Computed values

| Crystal | System | Method | Remark | Result |
|---|---|---|---|---|
| amorphous In-Zn oxide (In:Zn = 1:5) | In atom (neighbours O at 2.10, 2.10, 2.11, 2.14 and 2.16 Å; nearest metal Zn at 2.94 Å; 4.99 Å from the defect) at an O vacancy (charge +1; the missing O was bonded to 2 In and 2 Zn; nearest metals In at 2.0 Å, Zn at 2.1 Å, In at 2.5 Å, Zn at 2.6 Å and Zn at 3.4 Å) | HSE06 on r²SCAN geometries | a learned potential made the glass; it may ionize in a larger cell; this form is never the stable one in HSE06 | atomic s spin population ρs in the PAW sphere 0.005 electrons; spin-up minus spin-down p occupancy of the atom's PAW sphere 0.004 electrons; d component of the site-projected spin magnetisation (PAW sphere) 0.001 electrons |
| InGaZnO4 (amorphous) | O atom (neighbours Zn at 1.98 Å (which has 4 O), In at 2.11 Å (6 O), In at 2.14 Å (3 O), Zn at 2.22 Å (4 O); 3.5 Å from the defect) at an O vacancy holding one H (charge 0; as H on metal; the missing O was bonded to 1 In and 3 Zn; nearest metals In at 1.6 Å, Zn at 2.2 Å, Zn at 2.3 Å, Zn at 3.0 Å and In at 3.2 Å) | r²SCAN | a learned potential made the glass; it may ionize in a larger cell; this form is never the stable one in HSE06 | atomic s spin population ρs in the PAW sphere 0.007 electrons; spin-up minus spin-down p occupancy of the atom's PAW sphere 0.037 electrons |
| amorphous In-Ga-Zn oxide (In:Ga:Zn = 1:1:2) | O atom (neighbours Ga at 1.81 Å (which has 3 O), Zn at 1.95 Å (4 O), In at 2.03 Å (5 O); 2.79 Å from the defect) at an O vacancy (charge +1; the missing O was bonded to 2 Ga and 1 Zn; nearest metals Ga at 1.9 Å, Zn at 2.6 Å, Ga at 2.9 Å, Zn at 3.1 Å and Zn at 3.2 Å) | r²SCAN | a learned potential made the glass; this form is never the stable one in HSE06 | atomic s spin population ρs in the PAW sphere 0.006 electrons; spin-up minus spin-down p occupancy of the atom's PAW sphere 0.053 electrons |
| non-crystalline In–Ga–Zn oxide with [In]:[Ga]:[Zn] = 1:4:1 | Ga atom (neighbours O at 1.83, 1.84, 1.88 and 1.92 Å; nearest metal Ga at 3.10 Å; 4.45 Å from the defect) at an O vacancy holding one H (charge 0; as H on metal; the missing O was bonded to 2 Ga and 1 Zn; nearest metals Ga at 1.8 Å, Ga at 2.0 Å, Zn at 2.1 Å, Ga at 2.9 Å and Ga at 3.6 Å) | HSE06 on r²SCAN geometries | a learned potential made the glass; it may ionize in a larger cell; this form is never the stable one in HSE06 | atomic s spin population ρs in the PAW sphere 0.009 electrons; spin-up minus spin-down p occupancy of the atom's PAW sphere 0.006 electrons; d component of the site-projected spin magnetisation (PAW sphere) 0.001 electrons |
| amorphous Ga-Zn oxide (Ga:Zn = 1:2) | Zn atom (neighbours O at 1.91, 1.97, 2.06, 2.10 and 2.47 Å; nearest metal Zn at 2.91 Å; 3.53 Å from the defect) at interstitial H (charge 0; as H on metal; nearest metals Zn at 1.9 Å, Zn at 1.9 Å, Zn at 2.8 Å, Ga at 2.9 Å and Ga at 3.4 Å) | LAK on r²SCAN geometries | a learned potential made the glass; the structure isn't a minimum in HSE06; this form is never the stable one in HSE06 | atomic s spin population ρs in the PAW sphere -0.001 electrons; spin-up minus spin-down p occupancy of the atom's PAW sphere 0.000 electrons; d component of the site-projected spin magnetisation (PAW sphere) 0.004 electrons |
| non-crystalline In–Ga–Zn oxide with [In]:[Ga]:[Zn] = 4:2:3 | In atom (neighbours O at 2.08, 2.13, 2.15, 2.24 and 2.26 Å; nearest metal Zn at 3.05 Å; 5.62 Å from the defect) at an O vacancy (charge +1; the missing O was bonded to 2 In and 2 Zn; nearest metals In at 2.0 Å, Zn at 2.2 Å, Zn at 2.6 Å, In at 3.2 Å and In at 3.5 Å) | HSE06 on r²SCAN geometries | a learned potential made the glass; it may ionize in a larger cell; this form is never the stable one in HSE06 | atomic s spin population ρs in the PAW sphere 0.015 electrons; spin-up minus spin-down p occupancy of the atom's PAW sphere 0.008 electrons; d component of the site-projected spin magnetisation (PAW sphere) 0.004 electrons |
| amorphous In-Ga-O with In:Ga = 1:5 | O atom (neighbours Ga at 1.87 Å (which has 4 O), Ga at 2.00 Å (4 O), In at 2.32 Å (6 O), In at 2.39 Å (5 O); 2.94 Å from the defect) at an O vacancy (charge +1; the missing O was bonded to 1 In and 2 Ga; nearest metals In at 2.0 Å, Ga at 2.0 Å, Ga at 3.1 Å, Ga at 3.1 Å and Ga at 3.5 Å) | r²SCAN | a learned potential made the glass; this form is never the stable one in HSE06 | atomic s spin population ρs in the PAW sphere 0.010 electrons; spin-up minus spin-down p occupancy of the atom's PAW sphere 0.054 electrons |
| amorphous In-Zn-O with In:Zn = 1:2 | H atom (neighbours Zn at 1.64 Å (which has 3 O), Zn at 1.73 Å (3 O); nearest O at 2.65 and 2.77 Å) at an O vacancy holding one H (charge 0; as H on metal; the missing O was bonded to 1 In and 3 Zn; nearest metals Zn at 2.0 Å, Zn at 2.2 Å, Zn at 2.3 Å, In at 2.4 Å and Zn at 2.7 Å) | HSE06 on r²SCAN geometries | a learned potential made the glass; it may ionize in a larger cell; this form is never the stable one in HSE06 | atomic s spin population ρs in the PAW sphere 0.006 electrons |